- α-quartz SiO2(0001) with 9.7 geminal silanols per nm², then modified (OH replaced by Cl: 0.7 per nm²), recoil ejection of Cl from the surface, kick along the outward normal to the Cl atom, which has 1 Cl-Si bond to the surface and is outermost, 1.44 nm² cell at 0 K, one trajectory after a recoil of 6.31 eV: r²SCAN molecular dynamics restoring force on Cl at 8.8 fs 2.77 eV/Å, restoring force on Cl at 19.3 fs 2.80 eV/Å, restoring force on Cl at 31.3 fs 2.28 eV/Å, restoring force on Cl at 46.3 fs 1.37 eV/Å, restoring force on Cl at 64.3 fs 0.81 eV/Å, restoring force on Cl at 85.3 fs 0.46 eV/Å
- bare p(2×2) buckled-dimer (100) surface of silicon modified by adding 3.4 chlorine atoms per square nanometer, recoil ejection of Cl from the surface, kick along the outward normal to the Cl atom, which has 1 Cl-Si bond to the surface and is outermost, 1.18 nm² cell at 0 K, one trajectory after a recoil of 5.085 eV: r²SCAN molecular dynamics restoring force on Cl at 10.14 fs 2.67 eV/Å, restoring force on Cl at 22.5 fs 2.35 eV/Å, restoring force on Cl at 37.86 fs 1.80 eV/Å, restoring force on Cl at 57.89 fs 0.95 eV/Å, restoring force on Cl at 81.65 fs 0.44 eV/Å
- initially bare monoclinic HfO2(-111), then modified (O replaced by 2 Cl: 0.8 per nm²), recoil ejection of Cl from the surface, kick along the outward normal to the Cl atom, which has 2 Cl-Hf bonds to the surface and lies 0.20 Å below the highest atom, 1.31 nm² cell at 0 K, one trajectory after a recoil of 6.731 eV: r²SCAN molecular dynamics (remark: the fragment may still share charge with the slab where its flight was stopped) restoring force on Cl at 8.86 fs 1.98 eV/Å, restoring force on Cl at 18.65 fs 2.07 eV/Å, restoring force on Cl at 27.64 fs 1.72 eV/Å, restoring force on Cl at 39.58 fs 1.29 eV/Å, restoring force on Cl at 52.81 fs 0.97 eV/Å, restoring force on Cl at 64.81 fs 0.72 eV/Å
- clean Ru(0001) surface after addition of 4.0 Cl/nm², recoil ejection of Cl from the surface, kick along the outward normal to the Cl atom, which has 3 Cl-Ru bonds to the surface and is outermost, 0.76 nm² cell at 0 K, one trajectory after a recoil of 4.087 eV: r²SCAN molecular dynamics restoring force on Cl at 12.94 fs 2.03 eV/Å, restoring force on Cl at 24.23 fs 1.89 eV/Å, restoring force on Cl at 40.61 fs 1.41 eV/Å, restoring force on Cl at 61.39 fs 0.86 eV/Å, restoring force on Cl at 82.69 fs 0.50 eV/Å
- clean W(110) surface after addition of 1.2 Cl/nm², recoil ejection of Cl from the surface, kick along the outward normal to the Cl atom, which has 3 Cl-W bonds to the surface and is outermost, 0.85 nm² cell at 0 K, one trajectory after a recoil of 4.43 eV: r²SCAN molecular dynamics restoring force on Cl at 10.55 fs 1.98 eV/Å, restoring force on Cl at 23.26 fs 1.93 eV/Å, restoring force on Cl at 38.57 fs 1.48 eV/Å, restoring force on Cl at 54.12 fs 1.06 eV/Å, restoring force on Cl at 77.09 fs 0.60 eV/Å, restoring force on Cl at 103.72 fs 0.25 eV/Å